Computed values

DFT-HSE06 run on La36Mo5TeO72 (P-1) finished: theoretical energy band gap = 3.74 eV
r2SCAN+rVV10 run on AgZnGaSe3 (Cm) finished: crystal density = 5.58 g cm⁻³, E_compound − E_competing phases = 21 meV/atom, E_coh per atom = 3.26 eV per atom
DFT-HSE06 run on Ba3OTe2 (P4/nmm) finished: theoretical smallest direct band-gap energy Eg,dir = 1.47 eV, theoretical band gap including spin-orbit coupling = 1.34 eV
DFT-r2SCAN run on chalcopyrite BeSiP2 finished: theoretical smallest direct band-gap energy Eg,dir = 1.46 eV
DFT (LDA) run on Pd5Al2Si (palladium aluminum silicide) (Pbam), (201)-oriented surface finished: surface energy γ = 1.61 J/m2
r2SCAN+rVV10 run on PN9S (P2_1/c) finished: net magnetic moment μ = 0.00 Bohr magnetons per atom
DFT-r2SCAN run on La4YSi2B8 (P4/mbm), (001)-oriented surface finished: surface energy γ = 1.20 J/m2
DFT-r2SCAN run on Dy30O43(SO2) (P-1), no spin finished: crystal density = 8.89 g cm⁻³
DFT-r2SCAN run on Y2O2(O2) (C2/m) finished: area-averaged γ of the equilibrium crystal shape (ECS) = 1.023 J/m2, Wulff area fraction of the main facet family = 58 %, equilibrium crystal shape (ECS) flatness = 1, elongation of the Wulff shape = 1.14, Wadell sphericity of the Wulff polyhedron = 0.84, formation energy at a particle size of 5 nm = -3.113 eV per atom
a hydrogen-like model (on r2SCAN's band mass) run on PdSe2 (palladium selenide) (C2/c), Zn in an interstitial position (remark: a hydrogen-like estimate) finished: depth of the donor charge transition level from the CBM = 0.01 eV, deepest defect energy level (above the VBM or below the CBM, whichever is closer) = 0.02 eV
r2SCAN+U run on perovskite DyVO3 finished: crystal density = 7.72 g cm⁻³, E_compound − E_competing phases = -59 meV/atom
DFT-r2SCAN run on BaSr11V24O72 (barium strontium vanadium oxide) (Pm) finished: net magnetic moment μ = 0.00 Bohr magnetons per atom
RPBE run on Pd-Au-Cd compound Pd7Au4Cd (P-1), (120)-oriented surface finished: surface energy γ = 0.88 J/m2
DFT-r2SCAN run on Pr5Si4 (praseodymium silicide) (P4_12_12), (101)-oriented surface finished: work function Φ = 3.57 eV
r2SCAN+U run on NbMo31O48 (niobium molybdenum oxide) (R3) finished: theoretical energy band gap = 0.00 eV
r2SCAN+rVV10 run on Ag3BiSe4 (silver bismuth selenide) (P2_1/c) finished: theoretical energy band gap = 0.39 eV
DFT-PBEsol run on Pt3SnBi5 (P31m) finished: average volume per atom = 25.1 Å3/atom
DFT-r2SCAN run on Sr2Ir2O7 (strontium iridium oxide) (Fd-3m), (110)-oriented surface finished: surface energy γ = 1.10 J/m2
DFT-r2SCAN run on SrB4Se7 (Pmn21) finished: bulk elastic modulus = 55 GPa
DFT-r2SCAN run on Fe3PdN (iron palladium nitride) (Pm-3m), (111)-oriented surface finished: work function Φ = 5.18 eV
DFT-r2SCAN run on CaNb4O8 (calcium niobium oxide) (Cm) finished: ΔEf = -2.88 eV per atom
r2SCAN+rVV10, against HSE06's band edges run on spinel MgSc2Se4 (Fd-3m), H in an interstitial position finished: deepest defect energy level (above the VBM or below the CBM, whichever is closer) = 0.54 eV, depth of the donor charge transition level from the CBM = 0.54 eV, EA − EV = 1.47 eV, formation energy of interstitial H⁺ with the Fermi level at the valence band maximum = 0.63 eV
DFT-r2SCAN run on SrLaCuSe3 (strontium lanthanum copper selenide) (Pnma) finished: crystal density = 5.47 g cm⁻³, E_compound − E_competing phases = 7 meV/atom, E_coh per atom = 4.70 eV per atom
r2SCAN+rVV10 run on Sm2SeS2 (Immm) finished: bulk elastic modulus = 55 GPa
r2SCAN+U run on Fe7(BP4O16)(PO4)4 (P1) finished: average volume per atom = 15.3 Å3/atom
DFT-r2SCAN run on Sc-V-Ga compound ScV2Ga4 (I4/mmm) finished: average volume per atom = 15.7 Å3/atom
an optimally tuned hybrid (PBE-based) run on CsYS4 (cesium yttrium sulfide) (P4/nbm) finished: tuned percentage of short-range HF exchange = 29.1 %, second central moment of the Wannier function used in the tuning procedure = 2.59 Å²
DFT-r2SCAN run on Ti-Nb-Mn compound Ti5NbMn4 (P4/mmm) finished: crystal density = 6.36 g cm⁻³, E_compound − E_competing phases = 19 meV/atom, E_coh per atom = 4.36 eV per atom, N(EF) = 0.86 per eV per atom
r2SCANh run on LaHf3N5 (lanthanum hafnium nitride) (Cmcm) finished: net magnetic moment μ = 0.00 Bohr magnetons per atom
DFT-r2SCAN run on Sc3Pd2In3 (P-62m) finished: ΔEf = -0.76 eV per atom
DFT-r2SCAN run on Ti-Zn-Al compound Ti2ZnAl3 (Cmmm), (010)-oriented surface finished: surface energy γ = 1.85 J/m2
DFT-r2SCAN run on YTaN2 (yttrium tantalum nitride) (R-3m) finished: G = 151 GPa, modulus of elasticity = 378 GPa